| Compound | Case | Theory | Remark | Et − Ev (0/-1), a-ZrO2 [eV] | Energy from the 0/-1 transition level up to the amorphous ZrO2 CBM [eV] | Et − Ev (0/-1), a-Al2O3 [eV] | Energy from the 0/-1 transition level up to the amorphous Al2O3 CBM [eV] |
|---|---|---|---|---|---|---|---|
| oxygen interstitial close to the amorphous ZrO2/amorphous Al2O3 interface | depth 0.2 Å in a-Al2O3 from interface 2, q = 0: 1 Al, 1 O and 2 Zr neighbours, q = -2: 2 Al and 1 Zr neighbours | HSE06 | one site in one model; a metastable level; this method missed its lab check | 2.42 | 2.64 | 2.03 | 3.41 |